Calculations on the (11-20) surface of TiMoC (R3m) (6.0 Å film) with PBEsol yield a work function Φ of 3.5 eV.

Calculations on the TaRh₅Ga₄(110) surface (P4/mmm) (slab thickness = 6.2 Å) with HSE06 yield a work function Φ of 4.6 eV.

Calculations on the Sn₃Sb₂As(100) surface (I4/mmm) (slab thickness = 8.5 Å) with r2SCAN+SOC yield a work function Φ of 4.9 eV.

With HSE06, we obtain for a film, in (112̄0) orientation, of Ni₂AgIn₂ (thickness t ≈ 9 Å) a work function Φ of 4.3 eV.

Calculations on the TiVSn(001) surface (I4/mmm) (slab thickness = 14.3 Å) with HSE12s yield a work function Φ of 4.2 eV.

Calculations on the Mg₂In₇(0001) surface (P3̄1m) (slab thickness = 7.3 Å) with BEEF-vdW (remark: doubtful: the k-mesh, or the interpolation on it, may be too coarse) yield a work function Φ of 4.3 eV.

Calculations on the AgCu₅(010) surface (Amm2) (slab thickness = 5.3 Å) with r²SCAN yield a work function Φ of 4.4 eV.

With PBEsol, we obtain for the (110) surface of MoCo3Al2 (P4/mmm) (3.9 Å film) a work function Φ of 4.6 eV.